ωB97X-D3(BJ) run on reactant complex of the gas-phase protolysis SiH(N(CH3)2)3 + HCOOH → Si(N(CH3)2)3(OCHO) + H2, 2S+1 = 1 finished: entropy at 298 K and 1 bar relative to the separated reactants = -165.2 J/(mol K), total Hirshfeld charge on the first reactant's atoms = 0.10 e
r2SCAN ΔSCF on r2SCAN+rVV10 geometries run on bare, unpassivated amorphous Al2O3, surface Al atom (bonded to 3 O, and to F of the adsorbate; 0.2 Å below the adsorbate-free surface's top heavy atom) beside reacted WF6 (split into F5W (on Al and O) and F (on Al)), coverage 0.90 × 10¹⁴ cm⁻² (remark: its lab check passed, but had no case like this; one small patch, and a learned potential made the glass; its calibration, in a metal, may not carry over; other products may be lower) finished: core-level Al 2p3/2 binding energy (from the vacuum level of the adsorbate-free surface, calibrated to one measured line) = 80.50 eV